Calculated properties

- Al₈Ir₅ (111) surface [No. 221], slab: large: r²SCAN r²SCAN adsorption energy of F -1.61 eV
- Ti₈PdAs₄Te₈ (101̄7) surface [No. 166], slab: large: r²SCAN r²SCAN adsorption energy of F -1.35 eV
- Sn₃Zr₄SiTe₄ (001) surface [No. 111], slab: large: r²SCAN r²SCAN adsorption energy of F -0.95 eV
- Al₈Mn₅ (231) surface [No. 87], slab: large: r²SCAN r²SCAN adsorption energy of F -1.26 eV